First-principles data

## ClI5K2Na4 (space group C2/m), [010]–[001] shear strain: +3.6%
MS1 results
remark: doubtful: the differences between the cells may be largely numerical noise or rounding
calculated VBM–CBM gap: 4.4 eV

## ordered Hg0.5Mg0.25Zn0.25Se (space group Ama2)
TPSSh results
calculated VBM–CBM gap: 0.9 eV

## GaAl2P3 (space group Cc), +2% uniaxial strain along [100], other dimensions held
DFT (LDA) results
calculated VBM–CBM gap: 1.4 eV

## LaBi2 (space group Cmcm)
DFT-r2SCAN results
calculated VBM–CBM gap: 0.0 eV

## MgSe4Y2 (space group Aem2)
DFT-HSE06 results
calculated VBM–CBM gap: 3.0 eV

## CuHf3 (space group Pm-3m)
DFT (LDA) results
calculated VBM–CBM gap: 0.0 eV

## Ag2MgSe4Sn (space group I-42m), +1.5% (110) biaxial strain, out-of-plane dimension fixed
TPSSh results
calculated VBM–CBM gap: 0.8 eV

## CuSe3SnSr (space group P21/m)
DFT-HSE06 results
calculated VBM–CBM gap: 0.0 eV